DFT results

Formula	Symmetry	System	Functional	Remark	Result
Fe1 Ni2 O4	Fd-3m, no. 227	-	DFT-PBE	doubtful	unit-cell parameter a 8.122 Å; ρ 5.883 g/cm3; mean nearest-neighbor separation 1.872 Å
Pb2MoO5 (dilead molybdate)	C2/m, no. 12	-	LAK	-	hole effective mass mh* harmonically averaged over directions 2.077 mₑ
C2 Mo1 Zr1	P4/mmm, no. 123	-	revPBE	-	volume per atom 12 Å³ per atom
C4 Ge1 Si4 Sn1	R3m, no. 160	-	rev-vdW-DF2	-	volume per atom 13 Å³ per atom
MnFeOS	R3m	-	DFT (LDA)	-	DOS within ~0.2 eV of EF 0.851 states/eV per atom; mean Fermi speed 2.869 10⁵ m/s; spin polarization ratio near the Fermi energy -25.94 %; largest atomic spin magnetic moment 4.038 μ_B
ordered MoSe0.5S1.5	-	sheet, -2.4% uniaxial strain along a shortest lattice vector	DFT-PBE	doubtful	ionisation energy 5.5 eV
Al1 As5 Ga7 P3	Cm, no. 8	+3% uniaxial strain along [001], other dimensions held	PET-OMAD-S (machine-learned potential)	-	strain energy 7.662 meV per atom; uniaxial stress (tension positive) 3.682 GPa
Ca3 I8 Sn1	P3m1, no. 156	-1% biaxial strain in the (0001) plane	rev-vdW-DF2	-	unit-cell parameter a 4.424 Å; c-axis lattice parameter 28.17 Å; ρ 4.362 g/cm3; mean nearest-neighbor separation 3.140 Å; minimum first-shell distance around I 3.123 Å; maximum distance from I to its first-shell neighbors 3.192 Å